Computed values

## Hf3O3N2 in Cm, N vacancy, site 2a at 0.16 0 0.51
DFT-HSE06 results
remark: further charges may be stable
acceptor ionization energy (-/0): 4.02 eV
(-/0) acceptor level below the conduction band: 0.41 eV
(2-/-) double acceptor level above the valence band: 4.33 eV
(2-/-) double acceptor level below the conduction band: 0.10 eV

## cubic gallium(III) antimonide, missing Sb atom
DFT-HSE06 results
remark: v_Sb can rearrange into a lower defect; at or just beyond a band edge in HSE06
(+/3+) transition level above the valence band: -0.08 eV
(+/3+) transition level below the conduction band: 0.84 eV

## baddeleyite-type titanium(IV) oxide, Ti-site Er
r2SCAN with HSE06 band edges results
remark: 4f levels left out
acceptor ionization energy (-/0): 0.42 eV
(-/0) acceptor level below the conduction band: 3.41 eV

## W2MoSe2S4 in P-6m2, missing Mo atom
r2SCAN+rVV10 with HSE06 band edges results
acceptor ionization energy (-/0): 0.81 eV
(-/0) acceptor level below the conduction band: 0.67 eV

## BaSi2O2N2 in Pbcn, missing O atom
DFT-HSE06 results
remark: further charges may be stable
(+/2+) double donor level above the valence band: 2.14 eV
(+/2+) double donor level below the conduction band: 2.30 eV
(0/+) donor level above the valence band: 2.38 eV
donor ionization energy (0/+): 2.06 eV

## Ca2Zr3O8 in C2/m, Zr-site vanadium, 4h position, fractional coordinates 0, 0.26, 0.5
DFT-HSE06 results
(0/+) donor level above the valence band: 2.33 eV
donor ionization energy (0/+): 3.07 eV
acceptor ionization energy (-/0): 3.34 eV
(-/0) acceptor level below the conduction band: 2.06 eV
(2-/-) double acceptor level above the valence band: 4.72 eV
(2-/-) double acceptor level below the conduction band: 0.68 eV

## anorpiment (arsenious sulfide) in P-1, As-site Sn, on the 2i (0.06, 0.14, 0.33) site
DFT-HSE06 results
(0/+) donor level above the valence band: 0.26 eV
donor ionization energy (0/+): 2.37 eV
acceptor ionization energy (-/0): 0.85 eV
(-/0) acceptor level below the conduction band: 1.78 eV

## AgAlSeS in Cc, S antisite on the Al site
r2SCAN with HSE06 band edges results
(3-/2-) triple acceptor level above the valence band: 2.33 eV
(3-/2-) triple acceptor level below the conduction band: 0.35 eV

## wurtzite-derived Mg2SbN3, missing Mg atom
DFT-HSE06 results
remark: further charges may be stable
(0/2+) transition level above the valence band: 0.74 eV
(0/2+) transition level below the conduction band: 1.96 eV
(2-/0) transition level above the valence band: 2.57 eV
(2-/0) transition level below the conduction band: 0.13 eV

## Ag2CdSiTe4 in I-42m, Cd-site In
r2SCAN+rVV10 with HSE06 band edges results
(0/+) donor level above the valence band: 0.99 eV
donor ionization energy (0/+): 0.12 eV
acceptor ionization energy (-/0): 1.08 eV
(-/0) acceptor level below the conduction band: 0.03 eV

## BaBi2O4 in C2/m, Ba self-interstitial
r2SCAN+rVV10 with HSE06 band edges results
remark: further charges may be stable
(+/2+) double donor level above the valence band: 3.62 eV
(+/2+) double donor level below the conduction band: 0.10 eV
donor ionization energy (0/+): 0.02 eV

## MgGeO3 (magnesium metagermanate) in Pbca, Mg antisite on the Ge site, Wyckoff site 8c, atomic coordinates 0.19, 0.03, 0.84
r2SCAN with HSE06 band edges results
(+/2+) double donor level above the valence band: 0.55 eV
(+/2+) double donor level below the conduction band: 4.45 eV
(2-/-) double acceptor level above the valence band: 2.84 eV
(2-/-) double acceptor level below the conduction band: 2.15 eV